First-principles data

tetragonal Nb₂Rh₉Zn (space group P4/mmm), neutral niobium antisite on the zinc site (Nb_{Zn}), calculated in a cell of 48 atoms by N12 -> density of states within about 0.4 eV of the Fermi level 0.839 states/eV per atom
rutile IrO₂, lutetium on the iridium site (Lu_{Ir}), 1 out of 8 by DFT (PBEsol) -> substitution energy -5.65 eV
orthorhombic Ca₂Ni₄PAs₃ (space group C222), tin on the arsenic site (Sn_{As}) (4-fold site), 1 out of 9 by vdW-DF2 -> density of states within about 0.4 eV of the Fermi level 0.666 states/eV per atom
tetragonal Y₃RuNi₂ (space group P4/mmm) by MACE-MPA-0 (machine-learned potential) (remark: without LO-TO splitting) -> top optical phonon 179 cm-1